First-principles data

amorphous SiO2 surface with an OH density of 4.1 nm⁻², H2O adsorbed on a full inhibitor layer of 2,2,6,6-tetramethyl-3,5-heptanedione (enol) (bound by Hthd + OH* → C11H19O2* + H2O; 1.4 per nm²), supercell area of 1.45 nm² / r2SCAN+rVV10 (remark: one patch of a glass that a learned potential made; the reference surface relaxed to a lower form; the slab has a lower form) / shortest distance from the molecule's H to the surface's O 2.04 Å / net Bader charge of the adsorbed molecule -0.01 e
a-WO3 with 4.1 OH/nm² (W native oxide model), bis(ethylcyclopentadienyl)ruthenium adsorbed on a full inhibitor layer of acetic acid (bound by AcOH + OH* → C2H3O2* + H2O; 3.4 per nm²), supercell area of 1.46 nm² / r2SCAN+rVV10 (remark: may be too low, as electrons probably enter the slab's coarsely sampled conduction band; one patch of a glass that a learned potential made) / shortest distance from the molecule's H to the surface's O 2.43 Å / height of the precursor's Ru above the undisturbed layer's top heavy atom 0.9 Å / net Bader charge of the adsorbed molecule 0.24 e